Simulation summary

crystal, case, theory, remark, ΔE(upright or heaped − flat-lying) [eV]
supported Sb_3 cluster on bare GaAs(110), no reaction with the surface, GGA-PBEsol, the same calculation in r2SCAN+rVV10 missed its lab check, 0.69
adsorbed bismuth cluster of 2 atoms on single-layer MoTe₂, no reaction with the surface, rev-vdW-DF2, the same calculation in r2SCAN+rVV10 missed its lab check, 0.10
"Zn_n cluster (n = 6) on silylated α-cristobalite SiO₂(101) (OSiMe3 coverage 2.4 nm⁻², OH coverage 2.4 nm⁻²)", no reaction with the surface, rev-vdW-DF2, the same calculation in r2SCAN+rVV10 missed its lab check; may include a change of the surface itself; an atom lies within the surface; the flat form isn't level, -0.45
5-atom tin cluster supported on monolayer PtSe₂ in the 1T phase, no reaction with the surface, r²SCAN+rVV10, this method missed its lab check, -0.19
"a 3-atom Rh cluster on hydroxylated monoclinic HfO2(-111), with 2.3 terminal OH and 2.3 bridging OH per nm²", unreacted with the surface, rev-vdW-DF2, the same calculation in r2SCAN+rVV10 missed its lab check; rests on an intact structure that is metastable against reacting with the surface, -0.01
supported Nb_4 cluster on bare GaN(101̄0), no reaction with the surface, rev-vdW-DF2, the same calculation in r2SCAN+rVV10 missed its lab check; the flat form isn't level, 1.46
a 6-atom Pt cluster on bare TiC(100), unreacted with the surface, RPBE, "the same calculation in r2SCAN+rVV10 missed its lab check; a larger cell may hold a lower, longer shape", -0.50
a 2-atom Au cluster on bare rutile TiO2(110), unreacted with the surface, r²SCAN+rVV10, this method missed its lab check; depends on the slab's thickness, 0.82